## C1b MnAuSb, substitutional chromium on the manganese site (Cr(Mn)), 1 in 8
PBEsol results
remark: not the ground state
N(E) within ~0.4 eV of EF: 0.509 states/eV per atom
spin polarisation near the Fermi level: -24.10 %
total magnetization of the cell: 36.69 μB
maximum local spin moment: 4.117 μB

## Al₃GaB₂P₆ (No. 6)
PW91 results
conduction-band effective mass: 0.40 m_0

## TaTiCN (No. 123), neutral tantalum monovacancy (V(Ta)), 32-atom cell
PBE results
N(E) within ~0.4 eV of EF: 0.348 states/eV per atom

## GaAlBAs₃ (No. 156)
HSEsol results
computed largest gap near EF: 1.021 eV
computed energy gap between occupied and unoccupied states: 1.021 eV

## (100) AgIn surface (No. 12), 4.9 Å film
PBE results
mean nearest-neighbor separation: 2.988 Å
separation of the film's two opposite outermost atomic planes: 2.893 Å
minimum atomic pair distance r_min: 2.961 Å

## RhCo (R-3m), (11-20) surface, 7.9 Å film
PBEsol results
remark: doubtful: it includes the strain energy of another functional's geometry
surface energy γ: 2.6 J/m2

## (10-10) wurtzite carborundum surface, 13.4 Å film, hydrogen-capped
r²SCAN results
valence band maximum below the vacuum level: 5.1 eV

## TaRuNiAl (P4mm), (110) surface, 8.6 Å film
PBEsol results
computed band gap: 0.0 eV